{"formula": "ZrN", "sg": "P63/mmc", "case": "(10-10) surface, 8.2 Å film", "xc": "r²SCAN", "remark": "doubtful: it includes the strain energy of another functional's geometry", "surface energy [J/m2]": 1.71}